DFT results

HSE06+D3 predicts that tetragonal CdIn2Se4 (cadmium indium selenide) in #111 has a ΔE_f of -0.67 eV per atom.
r2SCAN meta-GGA gives hexagonal Ga2Ir3La in #191 a magnetic moment per atom of 0.00 Bohr magnetons per atom.